Computed values

triclinic Sr$_5$Mo$_2$N$_7$ (P$\bar{1}$), P on the N site (P$_{\mathrm{N}}$), most favourable growth environment for this defect, position 2i, (x, y, z) = (0.03, 0.55, 0.82) / r2SCAN with HSE06 band edges / formation energy for E$_F$ in the middle of the band gap 0.64 eV